Simulation summary

crystal; space group; system; theory; remark; result
tetragonal P1 Ru2 Si1 Sr1 (100) surface; I4mm; film 8.2 angstroms in thickness; PBEsol; -; D(E) averaged from about 0.2 eV below to about 0.2 eV above EF 0.637 states/eV per atom
trigonal Al2 Cu2 Pt1 (11-20) surface; P3m1; film 6.1 angstroms in thickness; HISS+SOC; -; D(E) averaged from about 0.2 eV below to about 0.2 eV above EF 0.312 states/eV per atom
orthorhombic Fe1 Pt2 Zr5 (100) surface; Pbam; film 10.7 angstroms in thickness; PBEsol; -; D(E) averaged from about 0.2 eV below to about 0.2 eV above EF 0.880 states/eV per atom
tetragonal Cu1 Hf1 Pd1; I4mm; -; BLYP; -; "D(E) averaged from about 0.2 eV below to about 0.2 eV above EF 0.422 states/eV per atom; average band velocity magnitude at EF 4.889 10⁵ m/s"
rhombohedral Ba1 Cu2 Rh1 (11-20) surface; R3m; film 4.3 angstroms in thickness; HSEsol+SOC; -; D(E) averaged from about 0.2 eV below to about 0.2 eV above EF 0.500 states/eV per atom
tetragonal tricopper germanide (100) surface; I4/mmm; film 14.7 angstroms in thickness; mBEEF; doubtful; D(E) averaged from about 0.2 eV below to about 0.2 eV above EF 0.358 states/eV per atom
rhombohedral Au2 Sn3 (10-11) surface; R-3c; film 5.9 angstroms in thickness; HSEsol+SOC; -; D(E) averaged from about 0.2 eV below to about 0.2 eV above EF 0.389 states/eV per atom
L12 CoPt3 (111) surface; -; film 4.4 angstroms in thickness; optB86b-vdW; -; "D(E) averaged from about 0.2 eV below to about 0.2 eV above EF 1.514 states/eV per atom; spin polarization around the Fermi energy -44.79 %; maximum local spin moment 2.076 μB"
orthorhombic Cr2 V3 W3 (010) surface; Immm; film 4.3 angstroms in thickness; HSE06; -; D(E) averaged from about 0.2 eV below to about 0.2 eV above EF 0.975 states/eV per atom
hexagonal Ag1 Al1 Y1 (11-20) surface; P-6m2; film 11.4 angstroms in thickness; r2SCAN+D3(BJ)-ATM; doubtful: the cells may differ in a second way, such as a distortion that only some of them made, so their differences needn't come from the stated change; D(E) averaged from about 0.2 eV below to about 0.2 eV above EF 0.651 states/eV per atom
alpha-CTa2 (11-20) surface; -; film 7.7 angstroms in thickness; PBEsol; -; D(E) averaged from about 0.2 eV below to about 0.2 eV above EF 0.638 states/eV per atom
tetragonal Al5 Pd1 Rh4; P4/mmm; -; PBEsol; -; "D(E) averaged from about 0.2 eV below to about 0.2 eV above EF 0.259 states/eV per atom; Hill-averaged shear modulus GH 95.29 GPa; Hill Young's modulus EH 247.0 GPa; C11 331.4 GPa; C12 124.4 GPa; C13 160.7 GPa"
P3 Tc2; -; slab cut parallel to the (100) plane, thickness: approx. 10 Å; optB86b-vdW; -; D(E) averaged from about 0.2 eV below to about 0.2 eV above EF 0.521 states/eV per atom
orthorhombic Co7 Rh3; Amm2; -; GAM; -; "D(E) averaged from about 0.2 eV below to about 0.2 eV above EF 0.871 states/eV per atom; spin polarization around the Fermi energy -66.75 %; maximum local spin moment 1.950 μB"
MgRuNiAl; F-43m; (110) surface, 16.8 Å film; r²SCAN; doubtful; D(E) averaged from about 0.2 eV below to about 0.2 eV above EF 0.550 states/eV per atom
CaVO3; -; (100) film, about 8 Å thick, with S for the outermost O; HSE06; doubtful; "D(E) averaged from about 0.2 eV below to about 0.2 eV above EF 0.081 states/eV per atom; spin polarization around the Fermi energy 100 %"
tetragonal Nb1 Si1 Y1; P4/nmm; -; SOGGA; -; D(E) averaged from about 0.2 eV below to about 0.2 eV above EF 1.039 states/eV per atom
orthorhombic Cu2 In1 Sn1 (001) surface; Pmmn; film 7.1 angstroms in thickness; r²SCAN; doubtful; D(E) averaged from about 0.2 eV below to about 0.2 eV above EF 0.360 states/eV per atom
tetragonal Co1 Ni1 Sb2 Zr2 (110) surface; I-42d; film 6.4 angstroms in thickness; PBEsol; -; D(E) averaged from about 0.2 eV below to about 0.2 eV above EF 0.514 states/eV per atom
hexagonal Au3 Ca2 Zn6 (10-10) surface; P-62m; film 6.6 angstroms in thickness; r²SCAN; doubtful; D(E) averaged from about 0.2 eV below to about 0.2 eV above EF 0.392 states/eV per atom
orthorhombic Fe1 Nb8 (001) surface; Fmmm; film 6.8 angstroms in thickness; HSE06; -; "D(E) averaged from about 0.2 eV below to about 0.2 eV above EF 0.748 states/eV per atom; spin polarization around the Fermi energy 1.58 %; maximum local spin moment 2.971 μB"
TiVWMn; F-43m; -; OFR2; -; "D(E) averaged from about 0.2 eV below to about 0.2 eV above EF 1.148 states/eV per atom; average band velocity magnitude at EF 3.693 10⁵ m/s"
AlB2-type scandium diboride (10-11) surface; -; film 17.1 angstroms in thickness; HSE06; -; D(E) averaged from about 0.2 eV below to about 0.2 eV above EF 0.217 states/eV per atom
Ag2Al7; P-31m; (11-20) surface, 5.1 Å film; MGGAC; doubtful; D(E) averaged from about 0.2 eV below to about 0.2 eV above EF 0.250 states/eV per atom